Simulation summary

Compound	Case	Method	Remark	Result
pristine cubic TaN(100), distorted	tetraisopropoxohafnium adsorbed, 1.54 nm² of surface per supercell	transition-state theory on r²SCAN+rVV10	not checked against measurements; a structure isn't fully relaxed; the ideal slab's distortion is peculiar to this cell	activation energy for molecular desorption from the Arrhenius equation at 250 °C 4.85 eV; log10 of the prefactor of molecular desorption in s⁻¹ at 250 °C 23.2; log10[k_des,mol (s⁻¹)] at 150 °C -34.6; log10[k_des,mol (s⁻¹)] at 250 °C -23.5; log10[k_des,mol (s⁻¹)] at 350 °C -16.0; log10[k_des,mol (s⁻¹)] at 450 °C -10.6
amorphous InGaZnO4 with 6.9 OH per nm²	reaction MoF6 → MoF5* + F* (with one of the surface's O pulled off it and onto the Mo), 1.16 nm² cell	r²SCAN+rVV10	not checked against measurements; one patch of a glass that a learned potential made; other bonds change too; the slab has a lower form	ΔE_r for forming the adsorbed products from the non-interacting reactants -2.28 eV